Computed values

DFT (r2SCAN) gives the (110) surface of tetragonal MgTiCuIn (P4mm, no. 99) (t_film = 4.3 Å) a surface energy σ of 1.13 J/m2.

r2SCAN+D3(BJ) predicts that the (001) surface of cristobalite-type germanium dioxide (P41212, no. 92) (t_film = 7.2 Å) has an electron affinity χ of 5.53 eV.

r2SCAN+D3(BJ)-ATM predicts that a S dopant on a P site (next to 3 Ga and 1 In) in trigonal In4Ga4P3As5 (P3m1, no. 156) (1 of 9 replaced) (remark: doubtful) has a total spin magnetic moment of the cell of 0.115 Bohr magnetons and a maximum spin magnetic moment on a single atom of 0.008 Bohr magnetons.

DFT (r2SCAN) predicts that Ga substituting for Al in NbMnIrAl (F-43m) (12.5% Ga) (remark: doubtful: the average over energy may be far from the value at the Fermi level itself, and can even change the other way) has an average DOS within approximately ±0.4 eV of the Fermi level of 0.141 states/eV per atom.

EAM (force field) predicts that the (001) surface of tetragonal FeNi2 (I41/amd, no. 141) (t_film = 10.5 Å) has a surface energy σ of 1.80 J/m2.

DFT-PBEsol predicts that a Se dopant on a P site (3-fold site) in monoclinic CsCdInP2 (C2/m, no. 12) (1 of 12 replaced) has a calculated widest band gap in the vicinity of the Fermi level of 0.507 eV and a calculated energy of the lowest unoccupied state relative to the highest occupied state of 0.000 eV.

r2SCAN+D3(BJ)-ATM gives Y10In3Te3 (P-62m) an average DOS within approximately ±0.4 eV of the Fermi level of 0.694 states/eV per atom.

DD-r2SCANH predicts that InMnBr3 (Pnma) has a calculated widest band gap in the vicinity of the Fermi level of 3.104 eV, a calculated energy of the lowest unoccupied state relative to the highest occupied state of 3.104 eV and a maximum spin magnetic moment on a single atom of 4.657 Bohr magnetons.

DFT (r2SCAN) predicts that the (10-10) surface of hexagonal Mn2Ge (P-62m, no. 189) (t_film = 16.7 Å) has an average DOS within approximately ±0.2 eV of the Fermi level of 0.514 states/eV per atom, a spin polarization around the Fermi energy of -42.14 % and a maximum spin magnetic moment on a single atom of 3.848 Bohr magnetons.

DFT (r2SCAN) gives tetragonal Cr2Pd4AgAu (I4/mmm, no. 139) a mean atomic volume of 15.4 Å³/atom.

vdW-DF-C09 gives MoPd2 (Immm) an average DOS within approximately ±0.4 eV of the Fermi level of 0.673 states/eV per atom.

hybrid DFT (HSE06) predicts that a neutral Rh vacancy defect in tetragonal BaPdRhGe2 (I-4m2, no. 119) (25-atom supercell) has an average DOS within approximately ±0.4 eV of the Fermi level of 0.391 states/eV per atom.

r2SCAN+SOC gives the (010) surface of BaMgF4 (Cmc21) (7.3 Å film) (remark: doubtful: it includes the strain energy of another functional's geometry) a surface energy σ of 0.36 J/m2.

MACE-MPA-0 (machine-learned potential) gives the (100) surface of tetragonal Sc4Ge2O (I4/mmm, no. 139) (t_film = 6.2 Å) a surface energy σ of 1.12 J/m2.

hybrid DFT (HSE06) gives the (100) surface of Sc2ZnAl2 (P4/mbm) (9.8 Å film) a vacuum work function of 3.51 eV.

DFT (r2SCAN) gives tetragonal K5AuI4 (I4/mmm, no. 139) a mean atomic volume of 43.3 Å³/atom.

DFT (r2SCAN) predicts that a neutral Sr interstitial in Sr11Ca (P4/mmm) (24-atom cell) has an average DOS within approximately ±0.4 eV of the Fermi level of 1.208 states/eV per atom.

vdW-DF2 predicts that tetragonal ordered Sr0.5Ca0.5Te2 (P4/nbm, no. 125) has a shear modulus (VRH average) of 16.32 GPa, a Hill-averaged Young's modulus of 41.76 GPa, a C11 of 51.49 GPa and a C12 of 39.94 GPa.

DFT (LDA) gives tetragonal Ti2FeIn (P4/mmm, no. 123) an average DOS within approximately ±0.2 eV of the Fermi level of 1.104 states/eV per atom and a mean Fermi velocity ⟨vF⟩ of 1.809 10⁵ m/s.

r2SCAN+rVV10 predicts that tetragonal NbRu5Si4 (P4/mmm, no. 123) (remark: doubtful) has an average DOS within approximately ±0.2 eV of the Fermi level of 0.338 states/eV per atom.

DFT-PBEsol predicts that rhombohedral Ag3TaSSe3 (R3m, no. 160) has a direction-averaged hole mass mh (harmonic mean) of 0.621 mₑ, a shear modulus (VRH average) of 12.65 GPa, a Hill-averaged Young's modulus of 32.74 GPa, a C11 of 41.06 GPa, a C12 of 15.55 GPa and a C13 of 21.34 GPa.

DFT (r2SCAN) gives a neutral Br vacancy defect (site 2 of 2) in orthorhombic Tl2PdClBr3 (Amm2, no. 38) (28-atom supercell) a total spin magnetic moment of the cell of 1 Bohr magnetons and a maximum spin magnetic moment on a single atom of 0.626 Bohr magnetons.

r2SCAN+rVV10 gives orthorhombic Mg2YAg (Cmcm, no. 63) an average DOS within approximately ±0.4 eV of the Fermi level of 0.582 states/eV per atom.

revTPSS predicts that monoclinic PoHgSe2 (C2/m, no. 12) has a direction-averaged hole mass mh (harmonic mean) of 0.468 mₑ.

DFT (r2SCAN) gives a neutral Fe-on-Li antisite in LiLa2FeO6 (R-3) (40-atom cell) (remark: not the ground state) a mean radial shift ⟨Δr⟩ of the defect's first neighbours (negative if inward) of -0.157 Å and a maximum displacement of a host atom from its unrelaxed position of 0.226 Å.

r2SCAN+D3(BJ)-ATM predicts that a neutral S vacancy defect (site 1 of 7) in monoclinic Mo2Re2S7Se (Pm, no. 6) (24-atom supercell) has an average DOS within approximately ±0.4 eV of the Fermi level of 0.352 states/eV per atom.

hybrid DFT (HSE06) gives a neutral Ag vacancy defect in monoclinic RbKAgP (P21/m, no. 11) (32-atom supercell) a calculated widest band gap in the vicinity of the Fermi level of 1.524 eV and a calculated energy of the lowest unoccupied state relative to the highest occupied state of 0.000 eV.

DFT (LDA) gives a neutral Sb-on-Cu antisite in Cs5CuSb2 (R-3m) (32-atom cell) a calculated widest band gap in the vicinity of the Fermi level of 0.531 eV and a calculated energy of the lowest unoccupied state relative to the highest occupied state of 0.531 eV.

DFT (r2SCAN) gives the (001) surface of monoclinic IrPTe (P21/c, no. 14) (t_film = 9.1 Å) an electron affinity χ of 4.62 eV.

DFT-PBEsol gives SrZn2Ge2 (P4/nmm) a mean atomic volume of 19.7 Å³/atom.

DFT-PBEsol predicts that triclinic Hf3ZrNb2V2N8 (P1, no. 1) has a ΔEf of -1.53 eV atom⁻¹.

SCAN gives a Ta dopant on a Zr site in cubic ZrRu3C (Pm-3m, no. 221) (1 of 8 replaced) (remark: doubtful: it includes the strain energy of another functional's geometry) a substitutional energy of 1.16 eV.